[DFT (PBE)] TiNiSb (F-43m): elastic constant C44 = 57.64 GPa, Poisson's ratio (Hill average) = 0.301, longitudinal speed of sound in a polycrystal = 5.298 km/s, transverse speed of sound in a polycrystal = 2.826 km/s, elastic Debye temperature = 361.6 K
[PET-MAD-S 1.6 (machine-learned potential)] Au3InGe4 (P-3m1): elastic constant C44 = 7.79 GPa
[PET-MAD-S 1.6+D3(BJ) (machine-learned potential)] Zn4MgS3Se2 (No. 160): elastic constant C44 = 23.50 GPa, Poisson's ratio (Hill average) = 0.316, longitudinal speed of sound in a polycrystal = 4.996 km/s, transverse speed of sound in a polycrystal = 2.591 km/s, elastic Debye temperature = 312.5 K
[PET-MAD-S 1.6 (machine-learned potential)] SnGe5N8 (I-4): elastic constant C44 = 137.6 GPa, Poisson's ratio (Hill average) = 0.285, Vickers hardness (empirical estimate) = 14.17 GPa, longitudinal speed of sound in a polycrystal = 7.255 km/s, transverse speed of sound in a polycrystal = 3.977 km/s, elastic Debye temperature = 578.6 K